Calculated properties

Within GGA-PBEsol, orthorhombic Ag2HgSnSe2Te2 (Fmm2, no. 42) is found to have a formation energy per atom of -0.14 eV per atom. Within GGA-PBEsol, hexagonal NiPd5 (P-62m, no. 189) (remark: doubtful: two programs disagree under PBEsol) is found to have a formation energy per atom of 0.06 eV per atom. trigonal Mg2SrS3 (P-3m1, no. 164) was studied in MACE-MPA-0 (machine-learned potential), where its formation energy per atom equals -1.60 eV per atom. monoclinic GaAl2As2Sb (Cm, no. 8) was studied in PET-OMat-S (machine-learned potential), where its formation energy per atom equals -0.31 eV per atom. Within RPA@r²SCAN, rhombohedral Ta2V3Cr (R-3m, no. 166) is found to have a formation energy per atom of -0.17 eV per atom. NaMg2InSe2S2 (Fmm2) was studied in PET-OMAD-S (machine-learned potential), where its formation energy per atom equals -1.05 eV per atom. Within LDA, InSnSb (P63mc) (remark: doubtful: it includes the strain energy of another functional's geometry) is found to have a formation energy per atom of 0.02 eV per atom. Li2MgZnN2 (R3m) was studied in BEEF-vdW, where its formation energy per atom equals -0.47 eV per atom. Within GGA-PBEsol, tetragonal BaAl2Po4 (I422, no. 97) is found to have a formation energy per atom of -0.60 eV per atom. rhombohedral Sn7Se4Te3 (R3m, no. 160) was studied in r²SCAN, where its formation energy per atom equals -0.34 eV per atom. tetragonal Ba2AgCu (P4/mmm, no. 123) was studied in PET-MAD-S 1.6 (machine-learned potential), where its formation energy per atom equals -0.08 eV per atom. TiMoN2 (Pnnm) was studied in OFR2 (remark: doubtful: it includes the strain energy of another functional's geometry), where its formation energy per atom equals -1.21 eV per atom. tetragonal KCoO2 (P4/nmm, no. 129) was studied in GGA-PBEsol (remark: not the ground state), where its formation energy per atom equals -1.11 eV per atom. Within r²SCAN, Ga4AlP4As (Imm2) is found to have a formation energy per atom of -0.55 eV per atom. tetragonal MgAg2SnTe4 (I-4, no. 82) was studied in PET-MAD-S 1.6 (machine-learned potential), where its formation energy per atom equals -0.40 eV per atom. monoclinic Na3Cu2AuC6 (C2/m, no. 12) was studied in PBEsol+SOC (remark: doubtful: it includes the strain energy of another functional's geometry), where its formation energy per atom equals 0.39 eV per atom.